We ran WC on Ge2SSe (I41/amd) (remark: without LO-TO splitting) and found that its highest phonon wavenumber at q = 0 (without LO–TO splitting) is 194 cm^-1. When elemental bismuth-I (under uniaxial strain of -1.5% in the [1-100] direction) is calculated with HSE06 hybrid DFT (remark: without LO-TO splitting), the highest phonon wavenumber at q = 0 (without LO–TO splitting) is 119 cm^-1. When unstrained Bi (A7, R-3m) is measured, the highest zone-centre phonon is 2.9 THz, or 96.7 cm⁻¹ (A1g mode, pump-probe coherent phonon).